Simulation summary

According to SCAN, ordered Ga0.2Al0.8Sb(100) (space group Imm2, #44) (8.7 Å film) (remark: doubtful: it includes the strain energy of another functional's geometry) has a surface energy γ of 0.66 J m-2.
According to PET-OMat-S (machine-learned potential), the (001) surface of Nb5Te4 (space group I4/m) (3.6 Å film) has a surface energy γ of 1.06 J m-2.
According to PET-MAD-S 1.6 (machine-learned potential), WAlBi(100) (space group I4mm, #107) (7.0 Å film) (remark: doubtful: the cells may differ in a second way, such as a distortion that only some of them made, so their differences needn't come from the stated change) has a surface energy γ of 0.28 J m-2.
According to DFT-PBE, brookite titanium(IV) oxide(010) (4.6 Å film) has a surface energy γ of 0.60 J m-2. As measured, TiO2 (brookite, Pbca) has a mean surface energy of 1 J/m² (calorimetry).
At the PET-OMat-S (machine-learned potential) level, the (110) surface of rock-salt SrTe (space group Fm-3m) (11.7 Å film) shows a surface energy γ of 0.57 J m-2.
According to rev-vdW-DF2, the (010) surface of FeB-type HfSi (space group Pnma) (3.8 Å film) (remark: doubtful: it includes the strain energy of another functional's geometry) has a surface energy γ of 2.21 J m-2.
According to MACE-MPA-0 (machine-learned potential), KEuAu2Al2(010) (space group Cm, #8) (7.3 Å film) has a surface energy γ of 0.47 J m-2.
At the MACE-MPA-0 (machine-learned potential) level, the (11-20) surface of CoAgAs4 (space group R-3m) (4.2 Å film) shows a surface energy γ of 0.36 J m-2.
According to DFT-PBE, the (010) surface of Co4HfZrSi4 (space group C2/m) (5.6 Å film) has a surface energy γ of 2.54 J m-2.
According to PBE+D2, CaMnSi(100) (space group P4/nmm, #129) (9.8 Å film) (remark: doubtful: it includes the strain energy of another functional's geometry) has a surface energy γ of 1.50 J m-2.
According to DFT-PBEsol, TaNbO5(010) (space group Cm, #8) (7.7 Å film) has a surface energy γ of 0.69 J m-2.
According to DFT-r2SCAN, Fe3Co(010) (space group Immm, #71) (4.0 Å film) (remark: doubtful: it includes the strain energy of another functional's geometry) has a surface energy γ of 2.58 J m-2.
At the DFT-PBEsol level, WPt3(100) (space group I4/mmm, #139) (9.8 Å film) (remark: doubtful: it includes the strain energy of another functional's geometry) shows a surface energy γ of 2.83 J m-2.
At the DFT-PBEsol level, the (110) surface of PdNiGeSi (space group Pmm2) (7.1 Å film) (remark: doubtful: it includes the strain energy of another functional's geometry) shows a surface energy γ of 0.94 J m-2.
At the PET-OMat-S (machine-learned potential) level, the (10-10) surface of TiTaC2 (space group R-3m) (4.5 Å film) shows a surface energy γ of 3.75 J m-2.
At the revTPSS level, rutile tin(IV) oxide(001) (8.0 Å film) (remark: doubtful: it includes the strain energy of another functional's geometry) shows a surface energy γ of 2.09 J m-2.
According to PET-OMAD-S (machine-learned potential), lithium gallium diselenide(11-20) (space group R3m, #160) (8.1 Å film) has a surface energy γ of 0.25 J m-2.
At the vdW-DF2 level, germanium(10-11) (space group P63/mmc, #194) (9.3 Å film) (remark: doubtful: it includes the strain energy of another functional's geometry) shows a surface energy γ of -0.04 J m-2. When Ge (Fd-3m) is measured, the surface energy is 1.06 J/m² ({111} implied).
According to CHGNet 0.3.0 (machine-learned potential), the (11-20) surface of In2AsSb (space group P3m1) (8.9 Å film) has a surface energy γ of 0.13 J m-2.
According to DFT-PBE, the (11-20) surface of WC-type NbN (space group P-6m2) (5.9 Å film) has a surface energy γ of 2.82 J m-2.
At the PET-OMat-S (machine-learned potential) level, MnAuZn2(110) (space group P4/mmm, #123) (5.9 Å film) shows a surface energy γ of 1.08 J m-2.
At the DFT-PBEsol level, B31 nickel monosilicide(100) (5.1 Å film) shows a surface energy γ of 2.38 J m-2.
According to PET-OMat-S (machine-learned potential), the (11-20) surface of MnFeSe2 (space group P-3m1) (5.7 Å film) has a surface energy γ of 0.54 J m-2.
At the DFT-PBEsol level, Ta3MoCo2(110) (space group Fmm2, #42) (4.2 Å film) shows a surface energy γ of 3.06 J m-2.
According to DFT-PBE, MgMnGe(100) (space group P4/nmm, #129) (5.8 Å film) has a surface energy γ of 1.28 J m-2.
According to DFT-PBE, TiPtSi2(100) (space group Pmn21, #31) (6.1 Å film) has a surface energy γ of 1.08 J m-2.
According to DFT-PBEsol, fcc cobalt metal(001) (8.7 Å film) has a surface energy γ of 2.96 J m-2. When Co (Fm-3m) is measured, the mean surface energy is 2.282 J/m² (high temperature, near melting point).
At the DFT (LDA) level, ordered W0.75Mo0.25(010) (space group Cmmm, #65) (4.4 Å film) shows a surface energy γ of 3.39 J m-2.
According to PET-OMat-S (machine-learned potential), CoCuAl(110) (space group I4mm, #107) (6.0 Å film) has a surface energy γ of 1.74 J m-2.
According to DFT-PBE, TaTiO4(010) (space group Cmmm, #65) (13.6 Å film) has a surface energy γ of 0.41 J m-2.
According to DFT-r2SCAN, TaW(010) (space group P2/m, #10) (15.9 Å film) has a surface energy γ of 3.03 J m-2.
At the revPBE level, Ti2CN(11-20) (space group P-3m1, #164) (9.0 Å film) (remark: doubtful: it includes the strain energy of another functional's geometry) shows a surface energy γ of 2.80 J m-2.